Simulation summary

formula; symmetry; theory; remark; low-frequency dielectric constant; experiment
hexagonal Sm2OSeF2; P6_3/m; r2SCAN; -; 13.3; -
cubic Gd2SrO4; Fd-3m; r²SCAN and HSE06; -; 14.9; -
double perovskite TaLuBa2O6; -; r2SCAN; has imaginary modes; 37.9; -
monoclinic BiTeSe; C2/m; r²SCAN and r²SCAN+rVV10; -; 47.8; -
RbHfF5; Cmce; r2SCAN; -; 8.2; -
B2 MgO; -; r2SCAN; -; 92.6; MgO (Fm-3m): static permittivity 9.6 (298 K)
tetragonal In2BiTe4; P4/nnc; r²SCAN and r²SCAN+rVV10; -; 19.7; -
orthorhombic GaLaSr2O5; Fmmm; r2SCAN; -; 41.9; -
monoclinic Ga2TeSeS; Cc; r²SCAN and r²SCAN+rVV10; -; 10.7; -
orthorhombic Fe4O5; Cmcm; r²SCAN+U and HSE06; -; 23.2; -
tetragonal K3SeO4F; I4/mcm; r2SCAN; -; 7.3; -
hexagonal TiFe2Ba3O9; P6_3mc; r²SCAN+U and HSE06; -; 30.8; -
monoclinic IrNd2LiO6; P2_1/c; r²SCAN and HSE06; -; 18.9; -
Dy2S3; Pnma; r2SCAN; -; 17.3; Dy2S3 (γ, Th3P4-defect structure, I-43d): static permittivity 17.1
GaOF; P41212; r2SCAN; -; 7.7; -
monoclinic HfAg2F7; C2/c; r²SCAN and HSE06; -; 15.1; -
clinopyroxene CoGeO3; -; r²SCAN+U and HSE06; -; 8.7; -
Ba2LuRuO6; Fm-3m; r²SCAN and HSE06; -; 25.0; -
monoclinic InKGe2O6; C2/c; r2SCAN; -; 7.9; -
rhombohedral Lu4Sr3O9; R3; r2SCAN; -; 16.1; -
BaAl2Ge2O8; C2/c; r2SCAN; -; 7.5; -
LaF3; P63cm; r2SCAN; has imaginary modes; 14.9; LaF3 (hexagonal, P-3c1): static permittivity 13
triclinic Mo2La3O10; P1; r²SCAN+U and HSE06; -; 23.8; -
monoclinic Co3LaO6; C2/m; r²SCAN+U; -; 12.2; -
chalcopyrite MgSiP2; -; r2SCAN; -; 10.1; -
orthorhombic BeZnTe2; Pna2_1; r²SCAN and r²SCAN+rVV10; -; 9.2; -
cubic Zn4P6N12Te; I-43m; r2SCAN; -; 8.4; -
Ga2Te5; Cmc21; r²SCAN and r²SCAN+rVV10; -; 37.6; -
K2MoO3(SeO3); P21/c; r2SCAN; -; 8.4; -
triclinic YPSe2S2; P-1; r²SCAN and r²SCAN+rVV10; -; 10.6; -
cubic V2HfO7; Pa-3; r2SCAN; -; 14.4; -
rhombohedral CeSrN2; R-3m; r2SCAN; -; 61.3; -